Calculated properties

r²SCAN+U run on NbV2O6 in C2/m finished: maximum local magnetic moment = 1.48 Bohr magnetons, saturation magnetic polarisation J_s = 0.00 T, FM stabilisation energy against the most favourable competing order = -2 meV per magnetic atom
r²SCAN+rVV10 run on NiV6Te6 in P-62m finished: ΔE_f = -0.47 eV atom⁻¹
DFT-r2SCAN run on BaTeO2(SO4) in P21 finished: mean atomic volume = 17.6 Å³ per atom
r²SCAN+rVV10 run on Mg3NTe2 in P4/nmm finished: calculated energy gap = 0.93 eV
r²SCAN+U run on Cr2Si5O12 in C2/m finished: total magnetic moment per atom = 0.00 Bohr magnetons per atom
DFT-r2SCAN run on BiTi11N11 in P4/nmm finished: ΔE_f = -1.82 eV atom⁻¹
DFT-r2SCAN run on Be4SiP4 in P63mc finished: total magnetic moment per atom = 0.00 Bohr magnetons per atom
DFT-r2SCAN run on NaCuMnSe2 in P3m1, (11-20) surface finished: specific surface energy = 0.49 J/m²
DFT-r2SCAN run on VBN2 in R3m finished: modulus of elasticity in shear = 255 GPa, Young's modulus = 608 GPa
DFT-r2SCAN run on Ti3Mn4GaH in P4/mmm finished: B_0 = 82 GPa
r²SCAN+rVV10 run on BaV2OTe2 in P4/mmm finished: calculated energy gap = 0.00 eV
DFT-r2SCAN run on AlCr2TiN4 in P3m1 finished: energy relative to the most stable decomposition products = 112 meV atom⁻¹, atomisation energy per atom = 5.51 eV atom⁻¹, density of states at the Fermi level = 0.29 per eV per atom
DFT-PBEsol run on NbNiAs(101) surface in Pnma, spin polarisation off finished: E_vac − E_F = 4.75 eV
DFT-r2SCAN run on K3Cu2Cl9 in C2/c finished: B_0 = 15 GPa
DFT-r2SCAN run on HfSi6 in Cmcm finished: mean atomic volume = 18.4 Å³ per atom
r²SCAN+rVV10 run on LaAuS in Cmce finished: total magnetic moment per atom = 0.00 Bohr magnetons per atom
r²SCAN+DMFT at 600 K, paramagnetic run on TlOsO3 in R-3, double counting: following, kelvin: 600 finished: DMFT-calculated electronic gap of the paramagnet = 0.0 eV
r²SCAN+U run on Ba(VO)2(PO4)2·4H2O in P-1 finished: B_0 = 72 GPa
r²SCAN+rVV10 run on GaSb3O6 in P-3 finished: total magnetic moment per atom = 0.00 Bohr magnetons per atom
r²SCAN+U run on NiFe3O6 in P21 finished: density = 5.37 g/cm^3, energy relative to the most stable decomposition products = 64 meV atom⁻¹
r²SCAN+rVV10 run on Cr2SeSI2 in P21/m (remark: the magnetic order is undecided) finished: maximum local magnetic moment = 2.85 Bohr magnetons, saturation magnetic polarisation J_s = 0.44 T, FM stabilisation energy against the most favourable competing order = 0.0 meV per magnetic atom
r²SCAN+U run on MnGeO2(BO3) in P-1 finished: mean atomic volume = 9.2 Å³ per atom
DFT-r2SCAN run on monazite-type calcium selenate finished: modulus of elasticity in shear = 34 GPa, Young's modulus = 87 GPa
r²SCAN+rVV10 run on BiMo2O7 in P4/nbm finished: density = 5.53 g/cm^3, energy relative to the most stable decomposition products = 123 meV atom⁻¹, atomisation energy per atom = 5.31 eV atom⁻¹, density of states at the Fermi level = 0.16 per eV per atom
r²SCAN+rVV10 run on Ca3CdSe4 in Pm-3m finished: mean atomic volume = 25.0 Å³ per atom
r²SCAN+rVV10 run on Fe2AuAs in Cm (remark: the magnetic order is undecided) finished: maximum local magnetic moment = 3.08 Bohr magnetons, saturation magnetic polarisation J_s = 0.87 T, absolute spin polarisation at the Fermi level = 30 %, FM stabilisation energy against the most favourable competing order = 0.0 meV per magnetic atom
r²SCAN+U run on TiV2O6 in P-1 finished: ΔE_f = -2.73 eV atom⁻¹
r²SCAN+rVV10 run on Cu4AuPO4 in P1 (remark: the magnetic order is undecided) finished: maximum local magnetic moment = 0.70 Bohr magnetons, saturation magnetic polarisation J_s = 0.02 T, absolute spin polarisation at the Fermi level = 15 %, FM stabilisation energy against the most favourable competing order = -10 meV per magnetic atom
PBEsol+DMFT at 600 K with a fixed double counting run on MnRu in P-6m2 finished: magnetic-ion character at the poorer band edge in DMFT, set to 0 if gapless or if a wide band determines the gap = 0.00 %
DFT-r2SCAN run on MgNiH3 in Pm-3m finished: average energy required to remove all H2 = 0.54 eV per molecule, maximum mass loss as H2 = 3.52 %
r²SCAN+rVV10 run on ZnSn2Sb2 in Cmc21 finished: mean atomic volume = 31.8 Å³ per atom
r²SCAN+rVV10 run on Th2SbON in P3m1 finished: calculated energy gap = 0.00 eV